Calculated properties

A substitutional S impurity at the N site (site 3 of 6) in HfZr₄TiN₆ (Cm) (1 in every 18 substituted) was studied in r2SCAN+SOC, where its density of states within about 0.4 eV of the Fermi level equals 0.303 states/eV per atom. Within LAK, BeNi₃Al₂ (Cmmm) is found to have a density of states within about 0.4 eV of the Fermi level of 0.484 states/eV per atom. Within DFT (PBEsol), Heusler MnFe₂Si (remark: doubtful: the average over energy may be far from the value at the Fermi level itself, and can even change the other way) is found to have a density of states within about 0.4 eV of the Fermi level of 0.821 states/eV per atom. Within WC, A15 V₃Sn (remark: doubtful) is found to have a density of states within about 0.4 eV of the Fermi level of 1.247 states/eV per atom. Within DFT (PBEsol), Ga₄AlN₃P₂ (R3m) is found to have a density of states within about 0.4 eV of the Fermi level of 0.060 states/eV per atom. Hf3Co2RuB3 (Amm2) was studied in DFT (r2SCAN) (remark: doubtful: the average over energy may be far from the value at the Fermi level itself, and can even change the other way), where its density of states within about 0.4 eV of the Fermi level equals 0.350 states/eV per atom. Within DFT (r2SCAN), Ta₃B₄ (Immm) is found to have a density of states within about 0.4 eV of the Fermi level of 0.260 states/eV per atom. A substitutional Bi impurity at the Sb site in FeSb₃ skutterudite (1 in every 24 substituted) was studied in DFT (PBEsol), where its density of states within about 0.4 eV of the Fermi level equals 0.751 states/eV per atom, its spin polarisation near the Fermi level equals -64.80 %, its net spin moment of the cell equals 7.716 μB and its largest spin moment on one atom equals 1.004 μB. Neutral Sn on the Sc site in ScLiSn (F4̄3m) (24-atom host supercell) was studied in DFT (PBEsol), where its density of states within about 0.4 eV of the Fermi level equals 0.290 states/eV per atom. A substitutional Mg impurity at the Si site (site 1 of 7) in SnSi₇ (P3m1) (1 in every 28 substituted) was studied in DFT (r2SCAN), where its density of states within about 0.4 eV of the Fermi level equals 0.147 states/eV per atom. A substitutional Nb impurity at the Ta site in AlB2-type TaB₂ (25% Nb doping) was studied in WC, where its density of states within about 0.4 eV of the Fermi level equals 0.324 states/eV per atom. A substitutional W impurity at the Ti site in Ti₂CrN₃ (P3̄m1) (25% W doping) was studied in DFT (r2SCAN), where its density of states within about 0.4 eV of the Fermi level equals 0.371 states/eV per atom, its spin polarisation near the Fermi level equals -8.73 %, its net spin moment of the cell equals 5.176 μB and its largest spin moment on one atom equals 2.768 μB. cubic Laves phase TiCo₂ was studied in DFT (PBEsol), where its density of states within about 0.4 eV of the Fermi level equals 1.393 states/eV per atom. Within r2SCAN+rVV10, a substitutional Sb impurity at the Pt site (site 4 of 4) in Pt₄S₃Se₅ (P3m1) (1 in every 12 substituted) is found to have a density of states within about 0.4 eV of the Fermi level of 0.190 states/eV per atom. Within PBE+D3(BJ), a substitutional Au impurity at the Mg site (14-fold site) in K₂Mg₅Sn₃ (I4/mmm) (20% Au doping) is found to have a density of states within about 0.4 eV of the Fermi level of 0.400 states/eV per atom. LaSn₂Pb (P4/mmm) was studied in DFT (PBE), where its density of states within about 0.4 eV of the Fermi level equals 0.604 states/eV per atom, its highest zone-centre vibration of the computed cell equals 129.5 cm⁻¹, its Drude plasma energy (mean over directions) equals 6.446 eV, its Drude plasma energy (in the basal plane) equals 6.488 eV, its Drude plasma energy (along c) equals 6.360 eV and its resistivity times mean free path, ρλ (mean over directions) equals 10.74 10⁻¹⁶ Ω m².